* V4SbSe8(001) in #216, 5.1 Å thick film: r²SCAN net magnetic moment 0.59 μB per atom
* HfZrSnSe6 in #146, 2D slab, 1-layer-thick film: rVV10 ionization potential 5.92 eV
* KIrS2(11-20) in #160, 12.9 Å thick film: r²SCAN mean distance to the nearest neighbour 2.519 Å, distance between the film's outermost nuclei 12.38 Å, shortest distance between two atoms 2.251 Å
* ordered In0.2Ga0.8P in #82: PBEsol calculated widest gap near the Fermi level 1.498 eV, calculated gap between filled and empty levels 1.498 eV